{"formula": "SbAsSe₃", "sg": "P2₁/c", "xc": "r²SCAN+D4", "magnetic moment [μB/atom]": 0.00}
{"formula": "hexagonal tungsten disilicide", "xc": "r2SCAN", "magnetic moment [μB/atom]": 0.00}
{"formula": "Al8SnGe7O28", "sg": "P1", "xc": "HSE06", "magnetic moment [μB/atom]": 0.00}
{"formula": "Tl₃WO₇", "sg": "Cmcm", "xc": "r2SCAN", "magnetic moment [μB/atom]": 0.00}